gas-phase ion-pair dissociation e⁻ + SF₂Cl → SFCl⁺ + F⁻ + e⁻
functional: B2GP-PLYP-D3(BJ)//ωB97X-D3(BJ)
remark: not checked against measurements
thermodynamic threshold (T = 0 K): 8.33 eV

the gas-phase dissociative ionization e⁻ + AlMe2(CF3) → AlMe2⁺ + CF3 + 2 e⁻
functional: B2GP-PLYP-D3(BJ)//ωB97X-D3(BJ)
remark: not checked against measurements
thermodynamic threshold (T = 0 K): 9.59 eV

the gas-phase dissociative ionization e⁻ + NEt3 → NEt2⁺ (rearranged) + C2H5 + 2 e⁻, parent molecule: triethylamine
functional: CCSD(T)//ωB97X-D3(BJ)
thermodynamic threshold (T = 0 K): 8.30 eV

InI⁺ formation from gas-phase InI₂ (e⁻ + InI₂ → InI⁺ + I + 2e⁻)
functional: PBE0-D3(BJ)//ωB97X-D3(BJ)
remark: not checked against measurements
thermodynamic threshold (T = 0 K): 9.82 eV

gas-phase ion-pair dissociation e⁻ + RuOCl₂ → RuOCl⁺ + Cl⁻ + e⁻
functional: r²SCAN-D4//ωB97X-D3(BJ)
remark: not checked against measurements; a ground state's spin is unsure
thermodynamic threshold (T = 0 K): 9.40 eV

gas-phase ion-pair dissociation e⁻ + RhCl(PF₃) → Rh(PF₃)⁺ + Cl⁻ + e⁻
functional: r²SCAN-D4//ωB97X-D3(BJ)
remark: not checked against measurements; a ground state's spin is unsure
thermodynamic threshold (T = 0 K): 7.59 eV

gas-phase dissociative electron attachment e⁻ + MoO2Cl2(OMe2) → MoO2Cl2⁻ + Me2O
functional: B2GP-PLYP-D3(BJ)//ωB97X-D3(BJ)
remark: not checked against measurements
thermodynamic threshold (T = 0 K): -1.84 eV

the gas-phase dissociative electron attachment e⁻ + MoCp2H → MoCpH + Cp⁻
functional: r²SCAN-D4//ωB97X-D3(BJ)
remark: not checked against measurements; a ground state's spin is unsure
thermodynamic threshold (T = 0 K): 3.13 eV